First-principles data

With SevenNet-0 (machine-learned potential), we obtain for W3Ge4 in I4/mmm a wavenumber of the lowest-lying optical phonon at the Brillouin zone centre (negative if imaginary) of 25.18 cm⁻¹.